- YNi2Zn (P6_3/mmc): DFT-HSE06 density of states within about 0.2 eV of the Fermi level 0.420 states/eV per atom